First-principles data

Formula; Symmetry; Theory; Result
CsKTl2F6; Fm-3m; DFT-r2SCAN; average volume per atom 20 Å^3/atom
LaPS; Pnma; DFT-HSE06; computed E_g^dir 1.28 eV
Mn₅Cl₈; P-3m1; r²SCAN+U+rVV10; average volume per atom 23 Å^3/atom
VF₂; Pa-3; a test of r²SCAN+U's magnetic order (no splitting calculated); mean AM spin splitting at the HSE06 level 0.000 eV